Calculated properties

[GGA-PBEsol] the coincidence interface of Si-terminated CoSi2(111) with Ti(0001), matched at 7:12 surface cells, rotated by 10.9°, Ti strained by -2.2% and -2.2% (remark: the same calculation in r2SCAN missed its lab check; an idealized interface; the partner has distorted; the interface was relaxed in a higher electronic state; its electronic or magnetic state is unsure): adhesion energy = 4.35 J/m²
[GGA-PBEsol] the D023 Al3Zr(114) / 7 atomic planes of Ta-terminated rock-salt TaN(111) / D023 Al3Zr(114) junction, listed from the bottom up, matched at 1:7:1 surface cells, strained by up to 3.5%, each crystal's close-packed rows turned from the last one's by 26° then 26°, the two leads aligned (remark: the same calculation in r2SCAN missed its lab check; an idealized interface): work of adhesion of the top Al₃Zr on TaN = 3.90 J/m²
[r²SCAN] bcc W(110) / 4 atomic planes of bcc Ta(110) / fcc Cu(111) junction, listed from the bottom up, matched at 7:7:9 surface cells, strained by up to 3.8%, each crystal's close-packed rows turned from the last one's by 0° then 6° (remark: this method missed its lab check; an idealized interface): work of adhesion (between the lower W and the Ta) = 6.39 J/m², thermodynamic work of adhesion, Ta/upper Cu interface = 3.63 J/m²
[RPBE] fcc Rh(111) / δ-Ni2Si(010) junction, listed from the bottom up, matched at 11:2 surface cells, strained by up to 1.7%, each crystal's close-packed rows turned from the last one's by 1° (remark: the same calculation in r2SCAN missed its lab check; an idealized interface): work of adhesion of Ni₂Si on Rh = 3.38 J/m²
[GGA-PBEsol] L12 Al3Sc(111) / 7 atomic planes of Ti-terminated rock-salt TiN(111) / L12 Al3Sc(111) junction, listed from the bottom up, matched at 1:4:1 surface cells, strained by up to 2.3%, close-packed rows parallel, the two leads aligned (remark: the same calculation in r2SCAN missed its lab check; an idealized interface): work of adhesion of the top Al₃Sc on TiN = 4.03 J/m²
[r²SCAN] contact between hcp Ti(0001) (bottom) and fcc Cu(111) (top), listed from the bottom up, matched at 3:4 surface cells, strained by up to 0.3%, each crystal's close-packed rows turned from the last one's by 30° (remark: this method missed its lab check; an idealized interface): work of adhesion between lower Ti and upper Cu = 3.36 J/m²
[GGA-PBEsol] Si-terminated fluorite CoSi2(111) / C11b MoSi2(110) junction, listed from the bottom up, matched at 4:3 surface cells, strained by up to 2.2%, close-packed rows parallel (remark: the same calculation in r2SCAN missed its lab check; an idealized interface; a lower structure may exist): work of adhesion Wad of the CoSi₂ (lower)/MoSi₂ (upper) interface = 2.70 J/m²
[r²SCAN] the fcc Rh(111) / 4 atomic planes of Mo2N (fcc metal with ordered N in half of its octahedral holes)(001) / fcc Rh(111) junction, listed from the bottom up, matched at 15:5:15 surface cells, strained by up to 2.5%, each crystal's close-packed rows turned from the last one's by 4° then 4°, the two leads twinned (remark: this method missed its lab check; an idealized interface; it has moments that may be an artifact): adhesion energy between the Mo₂N and the upper Rh = 3.50 J/m²
[GGA-PBEsol] hcp-Ru(0001)/rocksalt-TaC(001) (4 atomic layers)/hcp-Ru(0001) junction, listed from the bottom up, matched at 5:3:5 surface cells, strained by up to 2.5%, each crystal's close-packed rows turned from the last one's by 14° then 14° (remark: the same calculation in r2SCAN missed its lab check; an idealized interface; a lower structure may exist): adhesion energy between the TaC and the upper Ru = 3.48 J/m²
[RPBE] bcc Mo(110) / 3 atomic planes of Ta-terminated rock-salt TaN(111) / fcc Cu(111) junction, listed from the bottom up, matched at 10:9:12 surface cells, strained by up to 3.8%, each crystal's close-packed rows turned from the last one's by 0° then 29° (remark: the same calculation in r2SCAN missed its lab check; an idealized interface): interfacial work of adhesion between TaN and the underlying Mo = 5.21 J/m², adhesion energy between the TaN and the upper Cu = 3.20 J/m²
[r²SCAN] fcc Ir(111) / 1 atomic plane of bcc W(110) / fcc Ir(111) junction, listed from the bottom up, matched at 15:14:15 surface cells, strained by up to 1.8%, each crystal's close-packed rows turned from the last one's by 11° then 11°, the two leads twinned (remark: this method missed its lab check; an idealized interface; a layer is distorted or partly rebuilt): thermodynamic work of adhesion, W/upper Ir interface = 6.82 J/m²
[GGA-PBEsol] L12 Al3Sc(111) / CsCl-type RhAl(110) junction, listed from the bottom up, matched at 5:12 surface cells, strained by up to 1.5%, each crystal's close-packed rows turned from the last one's by 19° (remark: the same calculation in r2SCAN missed its lab check; an idealized interface): work of adhesion Wad of the Al₃Sc (lower)/RhAl (upper) interface = 2.68 J/m²
[GGA-PBEsol] the coincidence interface of B20 CoSi(001) with bcc Ta(110), matched at 6:15 surface cells, rotated by 1°, Ta strained by 2.7% and -3.2% (remark: the same calculation in r2SCAN missed its lab check; an idealized interface; the interface was relaxed in a higher electronic state; its electronic or magnetic state is unsure): adhesion energy = 4.11 J/m²
[r²SCAN] coincidence interface of Mo(110) with β-Si3N4(0001), matched at 15:2 surface cells, rotated by 19.5°, Si3N4 strained by 3.6% and 1.5% (remark: this method missed its lab check; an idealized interface; the partner is strained, as a thick film wouldn't be; a lower structure may exist): adhesion energy = 3.16 J/m², W_sep for adhesive failure, both faces keeping their interfacial atoms = 3.30 J/m²
[RPBE] coincidence interface of Ru(0001) with TiN(001), matched at 16:11 surface cells, rotated by 4.3°, TiN strained by 3.1% and -0.2% (remark: the same calculation in r2SCAN missed its lab check; an idealized interface): adhesion energy = 1.43 J/m²
[GGA-PBEsol] the Al-terminated θ-CuAl2(110) / 4 atomic planes of W2N (fcc metal with ordered N in half of its octahedral holes)(001) / Al-terminated θ-CuAl2(110) junction, listed from the bottom up, matched at 5:6:5 surface cells, strained by up to 3.7%, each crystal's close-packed rows turned from the last one's by 16° then 16° (remark: the same calculation in r2SCAN missed its lab check; an idealized interface; a lower structure may exist): work of adhesion of the top CuAl₂ on W₂N = 2.38 J/m²
[GGA-PBEsol] the fcc Cu(111) / fcc Ir(111) junction, listed from the bottom up, matched at 16:13 surface cells, strained by up to 1.6%, each crystal's close-packed rows turned from the last one's by 14° (remark: the same calculation in r2SCAN missed its lab check; an idealized interface): work of adhesion between lower Cu and upper Ir = 3.73 J/m²
[r²SCAN] (111) interface with fcc Cu below and fcc Rh above, listed from the bottom up, matched at 16:13 surface cells, strained by up to 2.2%, each crystal's close-packed rows turned from the last one's by 14° (remark: this method missed its lab check; an idealized interface; it has moments that may be an artifact): work of adhesion between lower Cu and upper Rh = 3.35 J/m²
[RPBE] bcc Mo(110) / FeB-type TiSi(010) junction, listed from the bottom up, matched at 14:3 surface cells, strained by up to 1.6%, each crystal's close-packed rows turned from the last one's by 1° (remark: the same calculation in r2SCAN missed its lab check; an idealized interface; a lower structure may exist): work of adhesion of TiSi on Mo = 3.22 J/m²
[r²SCAN] contact between hcp Ti(0001) (bottom) and fcc Rh(111) (top), listed from the bottom up, matched at 13:16 surface cells, strained by up to 0.8%, each crystal's close-packed rows turned from the last one's by 14° (remark: this method missed its lab check; an idealized interface): work of adhesion between lower Ti and upper Rh = 5.43 J/m²
[RPBE] rock-salt TiN(001) / C11b MoSi2(110) junction, listed from the bottom up, matched at 12:6 surface cells, strained by up to 2%, each crystal's close-packed rows turned from the last one's by 3° (remark: the same calculation in r2SCAN missed its lab check; an idealized interface): work of adhesion Wad of the TiN (lower)/MoSi₂ (upper) interface = 0.77 J/m²
[GGA-PBEsol] Ta-terminated rock-salt TaN(111) / Si-terminated fluorite CoSi2(111) junction, listed from the bottom up, matched at 13:9 surface cells, strained by up to 0.3%, each crystal's close-packed rows turned from the last one's by 14° (remark: the same calculation in r2SCAN missed its lab check; an idealized interface): work of adhesion Wad of the TaN (lower)/CoSi₂ (upper) interface = 4.17 J/m²
[GGA-PBEsol] Ta-terminated NaCl-type TaN(111)/fcc Rh(111) heterostructure, listed from the bottom up, matched at 3:4 surface cells, strained by up to 0.1%, each crystal's close-packed rows turned from the last one's by 30° (remark: the same calculation in r2SCAN missed its lab check; an idealized interface): work of adhesion (W_adh) between the lower TaN slab and the upper rhodium slab = 6.13 J/m²
[r²SCAN] bcc-Mo(110)/C40-VSi₂(0001) heterointerface, listed from the bottom up, matched at 10:4 surface cells, strained by up to 0.8%, each crystal's close-packed rows turned from the last one's by 4° (remark: this method missed its lab check; an idealized interface): work of adhesion of VSi₂ on Mo = 4.26 J/m²